| Crystal | Symmetry | System | Method | Remark | Mean initial-state Mo 3d binding energy shift of 2 atoms at 2.4 Å from the defect centre, relative to the pristine crystal [eV] | ΔE_B(S 2p) w.r.t. perfect bulk (initial-state approx., 1 atom, 2.4 Å from defect center) [eV] | Mean initial-state S 2p binding energy shift of 2 atoms at 2.7 Å from the defect centre, relative to the pristine crystal [eV] | Mean initial-state S 2p binding energy shift of 2 atoms at 3.2 Å from the defect centre, relative to the pristine crystal [eV] | Mean initial-state Mo 3d binding energy shift of 2 atoms at 3.4 Å from the defect centre, relative to the pristine crystal [eV] | Mean initial-state S 2p binding energy shift of 2 atoms at 3.4 Å from the defect centre, relative to the pristine crystal [eV] |
|---|---|---|---|---|---|---|---|---|---|---|
| 2H-MoS2 | P63/mmc | N on S's site next to Nb on Mo's site, 2H polytype, at the measured lattice, charge 0 | r²SCAN | such values missed their lab check, which had only other elements | -0.08 | -0.50 | -0.32 | -0.34 | -0.14 | -0.15 |